Computed values

Task: estimate the r2SCAN+rVV10 result for a freestanding (010)-oriented antipolar Pbca Hf₀.₅Zr₀.₅O₂ thin film with a thickness of 6 cation layers (indexing basis (a, b, c) = (10.0, 5.2, 5.1) Å, interleaved Hf and Zr planes, ε∥ = -3% (biaxial), both faces bare) (remark: the same calculation in HSE06 missed its lab check; the k-mesh can miss a band edge).
Answer: ionization energy (IE) from the bulk VBM to the mean vacuum level of the two faces 8.13 eV

Task: estimate the one-shot HSE06 on r2SCAN+rVV10 orbitals and geometries result for a free-standing (110) slab of polar orthorhombic (Pca21) ZrO₂ with 7 cation layers (polar axis along c, clean surfaces) (remark: not checked against measurements; the k-mesh can miss a band edge).
Answer: ionization potential (IP) at the face with the higher vacuum level 6.30 eV, IE (lower-E_vac face) 6.16 eV, electron affinity Eea of the termination with the higher vacuum energy 1.54 eV, EA (lower-vacuum-level face) 1.39 eV and theoretical bandgap energy (counting any surface states) 4.76 eV